Computed values

1. zinc tungsten molybdenum nitride Zn<sub>2</sub>WMoN<sub>4</sub> (P-6m2): RPA@r²SCAN E<sub>f</sub> -0.35 eV per atom
2. tungsten tin platinum sulfide WSnPtS<sub>6</sub> (P3m1): revTPSS (remark: doubtful: it includes the strain energy of another functional's geometry) E<sub>f</sub> -0.35 eV per atom
3. Zr<sub>3</sub>NbC<sub>2</sub>N<sub>2</sub> (R-3m): PBEsol E<sub>f</sub> -1.41 eV per atom
4. Ti-Cr compound Ti<sub>3</sub>Cr<sub>5</sub> (Cmmm): PBEsol E<sub>f</sub> 0.08 eV per atom
5. V2S5 (Pmmn): HSE06+D3(BJ) E<sub>f</sub> -0.59 eV per atom
6. sodium manganese tin telluride Na<sub>2</sub>MnSnTe<sub>4</sub> (P-4): PET-OMat-S+D3(BJ) (machine-learned potential) (remark: doubtful: it relaxed to a cell whose proportions differ from the given one's by over 8%) E<sub>f</sub> -0.43 eV per atom
7. KZn₄As₃ (P4/mmm): PBEsol+D3 E<sub>f</sub> -0.25 eV per atom
8. Mg<sub>4</sub>CdHgCu<sub>2</sub>Se<sub>8</sub> (Pm): PBEsol E<sub>f</sub> -0.67 eV per atom
9. In13C2 (R-3m): PBEsol E<sub>f</sub> 0.44 eV per atom
10. Mg3SSe2 (P3m1): TPSS (remark: doubtful: it includes the strain energy of another functional's geometry) E<sub>f</sub> -1.39 eV per atom
11. C34H54S2 (P-1): r²SCAN+D3(BJ) (remark: doubtful: the cell isn't fully relaxed) E<sub>f</sub> -0.17 eV per atom
12. hafnium platinum sulfide HfPtS<sub>4</sub> (C2/m): vdW-DF-cx E<sub>f</sub> -1.18 eV per atom
13. GeSi<sub>8</sub>C (R3m): rVV10 (remark: doubtful: it includes the strain energy of another functional's geometry) E<sub>f</sub> 0.21 eV per atom
14. Li<sub>3</sub>MoO<sub>3</sub>Br<sub>3</sub> (R3): TM (remark: doubtful: it includes the strain energy of another functional's geometry) E<sub>f</sub> -1.65 eV per atom
15. indium aluminum antimonide In<sub>5</sub>Al<sub>2</sub>Sb<sub>7</sub> (I-4m2): r²SCAN E<sub>f</sub> -0.24 eV per atom
16. Ta-Mo-Co compound TaMoCo<sub>2</sub> (P2<sub>1</sub>/m): r²SCAN E<sub>f</sub> 0.05 eV per atom
17. scandium gold oxide ScAu<sub>2</sub>O<sub>4</sub> (I4<sub>1</sub>/a): r²SCAN E<sub>f</sub> -1.37 eV per atom
18. Hf<sub>3</sub>NbC<sub>2</sub>Si<sub>2</sub> (P-6m2): r²SCAN E<sub>f</sub> -0.82 eV per atom
19. ZnAl<sub>4</sub>Sb<sub>4</sub>S (R3m): LDA (remark: doubtful: it includes the strain energy of another functional's geometry) E<sub>f</sub> -0.27 eV per atom
20. RbKMg<sub>2</sub>BiSb (Aem2): PET-MAD-S 1.6 (machine-learned potential) E<sub>f</sub> -0.69 eV per atom
21. Mo-Au compound MoAu<sub>2</sub> (Cmcm): LDA (remark: doubtful: it includes the strain energy of another functional's geometry) E<sub>f</sub> 0.25 eV per atom
22. ScGe<sub>2</sub>BiTe<sub>5</sub> (P3m1): rev-vdW-DF2 E<sub>f</sub> -0.43 eV per atom
23. Nb-Ru-Al compound NbRu<sub>2</sub>Al (P4/mmm): r²SCAN E<sub>f</sub> -0.67 eV per atom
24. Ni<sub>3</sub>GeSe<sub>4</sub> (Pc): vdW-DF2 (remark: doubtful: it includes the strain energy of another functional's geometry) E<sub>f</sub> -0.13 eV per atom
25. W-Ru-Co compound W<sub>2</sub>Ru<sub>7</sub>Co (P3m1): PBEsol E<sub>f</sub> 0.08 eV per atom
26. Au<sub>2</sub>HgSiSeTe<sub>3</sub> (P1): PBEsol E<sub>f</sub> -0.02 eV per atom
27. In4AlP3Sb2 (I-4m2): AM05 E<sub>f</sub> -0.14 eV per atom
28. BaLaN (P4/nmm): SevenNet-0 (machine-learned potential) (remark: doubtful: it relaxed to a cell whose proportions differ from the given one's by over 8%) E<sub>f</sub> -0.86 eV per atom
29. La-Pt-Ni-Pd compound La<sub>2</sub>Pt<sub>8</sub>NiPd (P6/mmm): MACE-MPA-0 (machine-learned potential) E<sub>f</sub> -0.73 eV per atom
30. nickel tin antimonide Ni<sub>3</sub>Sn<sub>2</sub>Sb (Cmcm): r²SCAN E<sub>f</sub> -0.26 eV per atom
31. SrPbZn2Cl8 (I-4): r²SCAN E<sub>f</sub> -1.74 eV per atom
32. Ti-Mn-Fe compound Ti<sub>4</sub>Mn<sub>3</sub>Fe (I4/mmm), I4/mmm atomic arrangement with 50% mixed pairs: r²SCAN E<sub>f</sub> -0.10 eV per atom